Simulation summary

Within r²SCAN+rVV10, Cl1 I1 Pb1 [#129] is found to have a net magnetization of 0.00 Bohr magnetons per atom. Within r²SCAN, Pt4 Ta1 Zn3 [#123] is found to have a net magnetization of 0.00 Bohr magnetons per atom. Co3 Ir1 [#11] was studied in r²SCAN, where its net magnetization equals 1.52 Bohr magnetons per atom. In1 Nb1 Ni4 [#129] was studied in r²SCAN, where its net magnetization equals 0.00 Bohr magnetons per atom. Cu1 O3 Si1 [#2] was studied in r²SCAN+U+rVV10 (remark: the magnetic order is undecided), where its net magnetization equals 0.00 Bohr magnetons per atom. Within r²SCAN, Au8 Ca1 Pd4 [#139] is found to have a net magnetization of 0.00 Bohr magnetons per atom. Cr4 Fe2 O15 [#5] was studied in r²SCAN+U+rVV10, where its formation energy per atom equals -1.53 eV/atom. Cu3 Hf5 In3 Pt2 Sn2 [#160] was studied in r²SCAN+rVV10, where its net magnetization equals 0.00 Bohr magnetons per atom. Within r²SCAN, Pd25 Te8 Ti5(001) surface [#87] (remark: on (001), next to Pd) is found to have an E_a(H2S(g) dissociative adsorption, r2SCAN) of 0.41 eV, a r2SCAN H2S* dissociation barrier of 0.58 eV, an E_TS(H2S dissociation, r²SCAN) of 0.41 eV and a r2SCAN dissociative adsorption energy of H2S (adjacent fragments) of 0.08 eV. Within r²SCAN, Lu1 Pt1 Sn1 [#216] is found to have a volume per atom of 23.1 Å3/atom. spinel Li2MgMn3O8 was studied in HSE, where its calculated bandgap equals 3.89 eV. Within r²SCAN, Ba2 H1 Hf1 Lu1 O5 [#26] is found to have a net magnetization of 0.00 Bohr magnetons per atom.